First-principles data

| compound | symmetry | method | magnetic moment per atom [Bohr magnetons per atom] |
|---|---|---|---|
| Al2 Pd5 Si1 | Pbam | DFT (r2SCAN) | 0.00 |
| TaNbS4 | Pm | r²SCAN+D4 | 0.00 |
| B16 P16 Pd1 Si31 | C2 | DFT (r2SCAN) | 0.00 |
| C2 Ga1 La2 Zn1 | Cm | DFT (r2SCAN) | 0.00 |
| Mg3 O8 Ta2 | I4_1/a | hybrid DFT (HSE06) | 0.00 |
| half-Heusler hafnium nickel tin | - | r²SCAN+rVV10 | 0.00 |
| orthorhombic calcium titanate | Pnma | HSE06+D3 | 0.00 |
| As1 Ir1 Sc1 | Pnma | DFT (r2SCAN) | 0.00 |